Simulation summary

We ran r2SCAN on Ba8Ag2Ga [C2/m] and found that its average QTAIM atomic volume of Ba is 41.3 Å³, its average QTAIM atomic volume of Ag is 53.6 Å³ and its average QTAIM atomic volume of Ga is 60.2 Å³. When Ag2 Ba1 Bi2 [I4/mmm, No. 139] is calculated with r2SCAN+rVV10, the average QTAIM atomic volume of Ba is 29.7 Å³, the average QTAIM atomic volume of Ag is 24.2 Å³ and the average QTAIM atomic volume of Bi is 34.6 Å³. When RbLaBeSe3 [Cmcm] is calculated with r2SCAN+rVV10, the average QTAIM atomic volume of Rb is 28.8 Å³, the average QTAIM atomic volume of La is 21.7 Å³, the average QTAIM atomic volume of Be is 2.9 Å³ and the average QTAIM atomic volume of Se is 41.3 Å³. We ran r2SCAN on B2 LiMg [Pm-3m] and found that its average QTAIM atomic volume of Li is 4.1 Å³ and its average QTAIM atomic volume of Mg is 36.3 Å³. When Au2 Er2 Sn1 [P42/mnm, No. 136] is calculated with r2SCAN, the average QTAIM atomic volume of Er is 15.7 Å³, the average QTAIM atomic volume of Au is 26.3 Å³ and the average QTAIM atomic volume of Sn is 28.6 Å³. When LaCuGe3 [P2/m] is calculated with r2SCAN, the average QTAIM atomic volume of La is 22.0 Å³, the average QTAIM atomic volume of Cu is 14.6 Å³ and the average QTAIM atomic volume of Ge is 21.4 Å³. When Ni2InS3 [P-3m1] is calculated with r2SCAN, the average QTAIM atomic volume of Ni is 10.9 Å³, the average QTAIM atomic volume of In is 18.8 Å³ and the average QTAIM atomic volume of S is 20.3 Å³. We ran r2SCAN on Ni4B3 [C2/c] and found that its average QTAIM atomic volume of Ni is 9.5 Å³ and its average QTAIM atomic volume of B is 6.8 Å³. When As1 Se2 Sn4 Te1 [P2/m, No. 10] is calculated with r2SCAN+rVV10, the average QTAIM atomic volume of Sn is 23.5 Å³, the average QTAIM atomic volume of As is 28.4 Å³, the average QTAIM atomic volume of Te is 34.1 Å³ and the average QTAIM atomic volume of Se is 29.5 Å³. We ran r2SCAN on Sc8 Te1 [P-62m, No. 189] and found that its average QTAIM atomic volume of Sc is 23.0 Å³ and its average QTAIM atomic volume of Te is 36.0 Å³. When Sr3Si2As4 [C2/c] is calculated with r2SCAN+rVV10, the average QTAIM atomic volume of Sr is 20.2 Å³, the average QTAIM atomic volume of Si is 14.9 Å³ and the average QTAIM atomic volume of As is 37.6 Å³. We ran r2SCAN+U on Br6 Np1 Rb2 Tl1 [P21/c, No. 14] and found that its average QTAIM atomic volume of Rb is 30.6 Å³, its average QTAIM atomic volume of Tl is 33.4 Å³, its average QTAIM atomic volume of Np is 22.1 Å³ and its average QTAIM atomic volume of Br is 45.0 Å³. We ran r2SCAN+rVV10 on Se1 Ta1 Ti1 [P4/nmm, No. 129] and found that its average QTAIM atomic volume of Ti is 11.2 Å³, its average QTAIM atomic volume of Ta is 19.1 Å³ and its average QTAIM atomic volume of Se is 25.2 Å³. We ran r2SCAN+rVV10 on Ag3 Ge1 Te6 Y2 [C2/m, No. 12] and found that its average QTAIM atomic volume of Ag is 21.0 Å³, its average QTAIM atomic volume of Y is 16.3 Å³, its average QTAIM atomic volume of Ge is 20.1 Å³ and its average QTAIM atomic volume of Te is 36.2 Å³. We ran r2SCAN on Ac1 Ga2 Ni1 [Cmmm, No. 65] and found that its average QTAIM atomic volume of Ac is 25.6 Å³, its average QTAIM atomic volume of Ni is 16.5 Å³ and its average QTAIM atomic volume of Ga is 21.2 Å³. We ran r2SCAN+rVV10 on C9H3FMn2O6 [C2/c, No. 15] and found that its average QTAIM atomic volume of Mn is 10.3 Å³, its average QTAIM atomic volume of H is 6.9 Å³, its average QTAIM atomic volume of C is 8.8 Å³, its average QTAIM atomic volume of O is 16.0 Å³ and its average QTAIM atomic volume of F is 13.1 Å³. When C16H10ClN3O2Zn [P21/m] is calculated with r2SCAN+rVV10, the average QTAIM atomic volume of Zn is 11.5 Å³, the average QTAIM atomic volume of C is 9.5 Å³, the average QTAIM atomic volume of O is 15.7 Å³, the average QTAIM atomic volume of N is 13.9 Å³, the average QTAIM atomic volume of H is 5.7 Å³ and the average QTAIM atomic volume of Cl is 32.8 Å³. We ran r2SCAN on ZnIrAsO6 [P-31c] and found that its average QTAIM atomic volume of Zn is 9.1 Å³, its average QTAIM atomic volume of Ir is 11.4 Å³, its average QTAIM atomic volume of As is 6.0 Å³ and its average QTAIM atomic volume of O is 11.3 Å³. We ran r2SCAN on In5 Ni1 Ti1 [P4/mmm, No. 123] and found that its average QTAIM atomic volume of Ti is 13.7 Å³, its average QTAIM atomic volume of Ni is 15.4 Å³ and its average QTAIM atomic volume of In is 22.9 Å³. We ran r2SCAN on Al3 Au1 Ni2 Zr3 [P-62m, No. 189] and found that its average QTAIM atomic volume of Zr is 14.8 Å³, its average QTAIM atomic volume of Ni is 22.7 Å³, its average QTAIM atomic volume of Au is 31.0 Å³ and its average QTAIM atomic volume of Al is 10.2 Å³. When Cu2 Fe2 O5 Se2 Sr3 [I4/mmm, No. 139] is calculated with r2SCAN, the average QTAIM atomic volume of Sr is 16.4 Å³, the average QTAIM atomic volume of Cu is 13.3 Å³, the average QTAIM atomic volume of Fe is 8.4 Å³, the average QTAIM atomic volume of O is 13.1 Å³ and the average QTAIM atomic volume of Se is 26.2 Å³. We ran r2SCAN+U on Am1 K1 Mn1 O6 W1 [P21, No. 4] and found that its average QTAIM atomic volume of K is 16.5 Å³, its average QTAIM atomic volume of Mn is 9.8 Å³, its average QTAIM atomic volume of Am is 16.9 Å³, its average QTAIM atomic volume of W is 8.6 Å³ and its average QTAIM atomic volume of O is 12.8 Å³. We ran r2SCAN+rVV10 on K2CeAcTe4 [P2/m] and found that its average QTAIM atomic volume of K is 22.8 Å³, its average QTAIM atomic volume of Ce is 23.4 Å³, its average QTAIM atomic volume of Ac is 27.4 Å³ and its average QTAIM atomic volume of Te is 54.4 Å³. We ran r2SCAN on Ca2Zn6Sn [P-3m1] and found that its average QTAIM atomic volume of Ca is 14.6 Å³, its average QTAIM atomic volume of Zn is 19.0 Å³ and its average QTAIM atomic volume of Sn is 31.1 Å³.